{"formula": "bare C54-TiSi2(001)", "case": "surface Si atom (bonded to Si and 2 Ti, and to F and Mo of the adsorbate; 0.6 Å above the adsorbate-free surface's top heavy atom) beside intact adsorbed MoF6, coverage 0.64 per nm²", "xc": "r²SCAN+rVV10", "remark": "the thin slab distorts; the surface is metastable, as it has a lower form; partly dissociated, with a bond stretched by over 18%; at best metastable, as a reacted form is lower; a bond of the surface opens", "silicon–silicon bond length [Å]": 2.45, "smallest bond length d(Si–Ti) [Å]": 2.54, "Si-Ti bond length (max) [Å]": 2.84, "distance from surface Si to the bonded F atom of the adsorbate [Å]": 1.72, "distance from surface Si to the bonded Mo atom of the adsorbate [Å]": 2.49}
{"formula": "Si0.5Ge0.5(100)-(2×1):H with one H per dimer atom", "case": "surface Si atom (bonded to Si and 2 Ge, and to C of the adsorbate; level with the adsorbate-free surface's top heavy atom) beside reacted C2H4 (turned into C2H5 (with H from the slab, on Si)), surface coverage 0.82 nm⁻²", "xc": "r²SCAN+rVV10", "remark": "one random arrangement of the alloy; other products may be lower", "silicon–silicon bond length [Å]": 2.36, "smallest bond length d(Si–Ge) [Å]": 2.40, "Si-Ge bond length (max) [Å]": 2.46, "distance from surface Si to the bonded C atom of the adsorbate [Å]": 1.89}